Calculated properties

r2SCAN+rVV10 gives Tl₃Sr₂USe₆ (C2/m) a magnitude of ms(U) with SOC of 1.24 μB.

DFT (r2SCAN) gives Ni₂AgAl₃ (P4/mmm) a Ni 3d partial density of states at the Fermi level per eV per Ni atom of 0.38, an Ag 4d partial density of states at the Fermi level per eV per Ag atom of 0.041 and an Al 3p partial density of states at the Fermi level per eV per Al atom of 0.24.